Calculated properties

wurtzite GaN (space group P6_3mc), O(N)-Mn(Ga) associate, charge +1, spin 2, about Cs symmetry, nucleus: Ga with 4 N at 1.94 to 1.98 Å, 3.24 Å from the atom with the most spin
functional: DD-PBE0 on HSE06 geometries
nuclear quadrupole coupling constant (NQCC) of gallium-69: 8.68 MHz
Voronoi atomic spin population ρ: 0.007 electrons